DFT results

| Crystal | Case | Functional | Remark | Log10 of the equilibrium fractional coverage by the intact molecule, ignoring reactions (250 °C) |
|---|---|---|---|---|
| amorphous SiO2 with 4.1 OH per nm² | tricarbonyl(trimethylenemethane)ruthenium adsorbed on a full inhibitor layer of benzotriazole (bound by benzotriazole + OH* → C6H4N3* + H2O; 2.1 per nm²), less one molecule per cell,, 1.45 nm² cell, gas at 10 Pa | transition-state theory on r2SCAN+rVV10 | not checked against measurements; one patch of a glass that a learned potential made; the reference layer relaxed to a lower form; the slab has a lower form; with estimated vibrations | -7.4 |